Simulation summary

| Crystal | Space group | Method | Average Ni 2p3/2 screening shift [eV] |
|---|---|---|---|
| half-Heusler MgNiSb | - | r²SCAN | 0.05 |
| ZrNiSb | Pnma | r²SCAN | -0.05 |